Simulation summary

Task: estimate the HSE06+D3(BJ) result for the indium sulfide InS<sub>3</sub> (No. 1).
Answer: formation energy -0.44 eV per atom

Task: estimate the r²SCAN result for Si2CGe (P-4m2).
Answer: lattice constant a 3.485 Å, lattice constant c 9.932 Å, density 3.876 g/cm³ and mean distance to the nearest neighbour 2.109 Å

Q: What does rVV10 give for the hafnium telluride Hf<sub>3</sub>Te<sub>2</sub> (No. 139)?
A: The volume is 25.6 Å³ per atom.

Q: What does optB88-vdW give for LiAg<sub>2</sub>Al intermetallic (No. 225) (same cell size and shape as YAg<sub>2</sub>Al)?
A: The density of states within about 0.2 eV of the Fermi level is 0.332 states/eV per atom and the mean Fermi velocity is 10.70 10⁵ m/s.